Calculated properties

BaCu2InSe4 (I-42m) by MACE-MPA-0 (machine-learned potential) -> volume per atom 26.3 Å3/atom
SrCaCo4GaB3 (#5) by MACE-MPA-0 (machine-learned potential) -> volume per atom 14.2 Å3/atom